compound & symmetry & case & method & remark & result \\
\hline
bixbyite Dy$_2$O$_3$ & - & substitutional Cr impurity at the Dy site, lattice site of multiplicity 8 and Wyckoff letter a, bonded to 6 O, bond lengths averaging 2.28 Å & HSE & this method missed its lab check on levels & emission width at 300 K (electron capture at charge +1) 0.72 eV \\
ordered Mg$_{0.125}$Zn$_{0.875}$Se & F$\bar{4}$3m & substitutional Ir impurity at the Mg site, chemically ordered alloy & HSE & - & emission width at 300 K (electron capture at charge +1) 0.34 eV \\
Al$_7$BN$_8$ & Cm & interstitial Ar atom, chemically ordered alloy & DD-RSH-CAM & the carriers may be the host's own; a lower state may be missing; the guest may have taken a host atom's site; this method missed its lab check on levels & emission width at 300 K (electron capture at charge +3) 0.89 eV \\
YAG (Y$_3$Al$_5$O$_{12}$) & - & substitutional Co impurity at the Y site & DD-RSH-CAM & this method missed its lab check on levels & emission width at 300 K (electron capture at charge 0) 0.77 eV \\
bixbyite La$_2$O$_3$ & - & interstitial Ru atom & DD-RSH-CAM & a lower state may be missing; this method missed its lab check on levels & emission width at 300 K (electron capture at charge +3) 0.65 eV \\
B-Nb$_2$O$_5$ & - & interstitial Co atom & HSE & a lower state may be missing; this method missed its lab check on levels & emission width at 300 K (electron capture at charge +4) 0.61 eV \\
tetragonal PbTiO$_3$ & P4mm & substitutional Ce impurity at the Pb site & HSE & not checked against measurements & emission width at 300 K (electron capture at charge +2) 0.69 eV \\
yttrium aluminum nitride (YAl$_3$N$_4$) & Cm & substitutional vanadium impurity at the Al site, atomically ordered alloy, substitution at the 2a Wyckoff site, 4 neighbouring N atoms, average site–N distance 1.95 Å & HSE & this method missed its lab check on levels & emission width at 300 K (hole capture at charge 0) 0.61 eV \\
ordered Ga$_{0.5}$Al$_{0.5}$Sb & P$\bar{4}$m2 & substitutional Ni impurity at the Ga site, chemically ordered alloy & HSE & may be too deep; a charge may not be stable; this method missed its lab check on levels & emission width at 300 K (hole capture at charge -2) 0.17 eV \\
ceria (CeO$_2$) & Fm$\bar{3}$m & substitutional Ru impurity at the Ce site & HSE & - & emission width at 300 K (hole capture at charge +1) 0.69 eV \\
ordered In$_{0.5}$Al$_{0.5}$P & P$\bar{4}$m2 & substitutional Mn impurity at the In site & HSE & this method missed its lab check on levels & emission width at 300 K (electron capture at charge 0) 0.27 eV \\
Al2SbAs & P-4m2 & vanadium (V, which isn't a vacancy) on Al's site, an ordered alloy & DD-RSH-CAM & this method missed its lab check on levels & emission width at 300 K (hole capture at charge -1) 0.27 eV \\
ordered Mg$_{0.5}$Zn$_{0.5}$O & Pmc2$_1$ & substitutional C impurity at the O site, ordered alloy, Wyckoff position 2a, neighbors: 2 Mg + 2 Zn, mean distance 1.98 Å & DD-RSH-CAM & a charge may not be stable & emission width at 300 K (hole capture at charge +3) 0.72 eV \\
ordered Ga$_{0.875}$Al$_{0.125}$As & F$\bar{4}$3m & substitutional Bi impurity at the Al site, chemically ordered alloy & HSE & - & emission width at 300 K (hole capture at charge 0) 0.22 eV \\
sphalerite (ZnS) & - & substitutional B impurity at the S site & HSE & - & emission width at 300 K (hole capture at charge -1) 0.43 eV \\
Mg3CdTe4 & P-43m & Ir on Mg's site, an ordered alloy & DD-RSH-CAM & - & emission width at 300 K (hole capture at charge -1) 0.32 eV \\